Computed values

Compound; Symmetry; Functional; Drude plasma energy ħΩ_p [eV]; v_F,rms [×10⁵ m/s]; Product of resistivity and mean free path [×10⁻¹⁶ Ω m²]
RhAg7; Fm-3m; r²SCAN; 5.21; 6.75; 12.9